DFT results

- RhSi [Pnma], Cr at an interstitial site (Cr_i): r2SCAN Bader charge of Cr 0.60 e, magnetic moment of Cr 2.15 μB, relaxation volume 17.4 Å³, shortest Cr-Si distance 2.23 Å, shortest Cr-Rh distance 2.46 Å
- PtAl2 [Fm-3m], vacancy-mediated migration of Cr, Al-site substitutional–vacancy pair, vacancy also on the Al site: r2SCAN Bader charge of Cr (in the lowest state) 0.89 e, magnetic moment of Cr (in the lowest state) 3.42 μB, relaxation volume (in the lowest state) -4.2 Å³, shortest Cr-Pt distance (in the lowest state) 2.58 Å, shortest Cr-Al distance (in the lowest state) 2.93 Å
- TiSi2 [Fddd], Cr interstitial migration, lattice parameters a < b < c: r2SCAN Bader charge of Cr (at the transition state) -0.55 e, magnetic moment of Cr (at the transition state) 0 μB, relaxation volume (at the transition state) 20.9 Å³, shortest Cr-Si distance (at the transition state) 2.13 Å, shortest Cr-Ti distance (at the transition state) 2.48 Å
- TaN [P-62m], vacancy-mediated migration of Cr, Ta-site substitutional–vacancy pair, vacancy also on the Ta site: r2SCAN Bader charge of Cr (in the lowest state) 1.07 e, magnetic moment of Cr (in the lowest state) 2.00 μB, relaxation volume (in the lowest state) -6.2 Å³, shortest Cr-N distance (in the lowest state) 1.94 Å